Computed values

Crystal; Case; Theory; Remark; Initial-state O 1s core-level shift (CLS) from the mean O binding energy in the defect-free film [eV]; Initial-state ΔBE(O 1s) vs. the same atom without the defect [eV]
InGaZnO₄ (amorphous); "O atom (bonded to 1 In, 1 Ga and 2 Zn; 2.89 Å from the defect) at interstitial H (charge -1; as a hydroxyl; nearest metals Ga at 2.4 Å, Ga at 2.5 Å, Ga at 2.7 Å, In at 2.8 Å and Ga at 2.9 Å)"; DFT (r2SCAN); "not checked against measurements; a learned potential made the glass; it may ionize in a larger cell; metals trap two of the electrons, and in HSE06 such forms are almost never as stable as charge +1; without the cell's charged background, about 0.2 eV higher per unit of positive charge; with the core hole its sign may differ"; 0.17; 0.14